Simulation summary

Crystal & Space group & System & Theory & Result \\
\hline
Zn2GeTe4 & I-42m & - & hybrid DFT (HSE06) & energy of formation -0.37 eV/atom \\
Cd$_4$BeTe$_5$ & Imm2 & temperature: 300 & r2SCAN+rVV10 & lattice thermal conductivity along c at 300 K by the Boltzmann equation in r2SCAN 3.17 W/(m K) \\
Y2MgAg3 & P-3m1 & - & DFT (r2SCAN) & phonon-limited resistivity at 300 K along the best direction in r2SCAN 49.85 μΩ cm \\
Fe$_6$IrSi & P4/mmm & - & DFT (r2SCAN) & width of the hyperbolic range of photon energy 0.00 eV; chroma C* 4; lightness L* 81; redness a* 1; yellowness b* 4; least plasma energy over polarisations 4.84 eV \\
BaFeTeO$_6$ & C2 & - & Boltzmann equation in r2SCAN & share of the lattice thermal conductivity that is tunnelling between modes at 300 K by the Boltzmann equation in r2SCAN 3.53 %; mean width of the phonons, as a share of their frequency, in r2SCAN at 300 K 1.8 % \\
RbAgPS$_3$(010) & P2$_1$/c & - & DFT (r2SCAN) & ionization energy 4.75 eV \\
SrBiO3 & P21/c & - & AMSET without the carriers' screening of phonons (r2SCAN's bands fitted to HSE06's, with spin-orbit coupling) & mobility of electrons at 600 K by AMSET 23 cm²/(V s); peak power factor with electrons at 600 K by AMSET 5.5 μW/(cm K²); Seebeck coefficient with 10¹⁹ electrons per cm³ at 600 K by AMSET -262 μV/K; peak figure of merit with electrons at 600 K for an assumed lattice 0.20; mobility of electrons at 600 K by AMSET along the second-best axis 21 cm²/(V s); rate at which polar phonons scatter electrons in the pure crystal at 600 K 187.3 per ps \\
AgZn$_2$GaS$_4$ & I$\bar{4}$2m & - & HSE06 with spin-orbit coupling where it matters, at 300 K & density-of-states mass of the electrons in HSE06 0.20 mₑ \\